Calculated properties

oxygen interstitial (O_i) in the vicinity of the SiO₂–4H-SiC(11̄00) interface, 0.0 Å into the 4H-SiC from interface 2, bonded to 2 Si at charge +1, bonded to 2 Si at charge -2 by HSE06 (remark: one site in one model; the defect moves or rebonds away from this site) → total spin magnetization in charge state -2 0.00 Bohr magnetons, nearest-neighbor distance of the O atom, to Si, charge state -2 1.595 angstrom, Q(O) from IAO analysis, charge state -2 -0.90 e